chalcopyrite BeSnAs₂ (110) surface, 7.9 Å film / RPBE / ionization potential (IP): 4.76 eV
2H-WTe₂ (space group P6₃/mmc), freestanding sheet, 4 layers / HSE06@PBE / ionization potential (IP): 4.73 eV
chalcopyrite ZnGeAs₂ (110) surface, 7.9 Å film / LDA / ionization potential (IP): 5.09 eV
CaAl2Si2-type BaCd₂As₂ (101̄1) surface (space group P3̄m1), 7.1 Å film / PBE / ionization potential (IP): 3.65 eV
rhombohedral K₂HCl (112̄0) surface (space group R3̄m), 8.6 Å film / PBE / ionization potential (IP): 4.02 eV
trigonal LiCuClBr (112̄0) surface (space group P3m1), 3.9 Å film / r²SCAN / ionization potential (IP): 5.20 eV
rhombohedral HfSiC₂ (112̄0) surface (space group R3m), 9.8 Å film / PBEsol / ionization potential (IP): 3.78 eV
CdTiCl₆, Hf substituting for Ti in a sheet, 1 in 4 / PBE / ionization potential (IP): 7.70 eV
rhombohedral Ba₂PCl (112̄0) surface (space group R3̄m), 4.6 Å film / PBEsol / ionization potential (IP): 2.98 eV
orthorhombic GeSiO₄ (100) surface (space group Pmn2₁), 8.4 Å film / PBE / ionization potential (IP): 6.84 eV
chalcopyrite BeSiAs₂ (110) surface, 3.8 Å film / LAK / ionization potential (IP): 5.88 eV
BaCd2Sb2 (space group P-3m1), (10-11) surface, 7.5 Å film / PBEsol / ionization potential (IP): 3.90 eV